* α-cristobalite SiO2(101) with 4.9 F per nm², etch step (*O)3SiF + H(g) → (*O)2SiHF + *O• (H• breaking the Si-O back bond, from the Si side), 1.63 nm² cell: r2SCAN+rVV10 HOMO level of the slab before the etch step (E_vac = 0) -9.39 eV, vacuum-referenced lowest unoccupied eigenvalue of the slab prior to the step -2.33 eV, Δμz per cell (surface with adsorbed products − initial surface, z pointing out of the surface) 0.09 e Å
* fluorine-terminated silicon (110) with one Si-F bond per top-layer atom, etch step (*Si)(*SiF)2SiF + H2O(g) → (*Si)(*SiF)SiF(OH) + *SiHF (H2O breaking the Si-Si chain bond), 1.25 nm² cell: r2SCAN+rVV10 (remark: its k-points omit Γ, so the gap may be too wide) HOMO level of the slab before the etch step (E_vac = 0) -7.01 eV, vacuum-referenced lowest unoccupied eigenvalue of the slab prior to the step -5.02 eV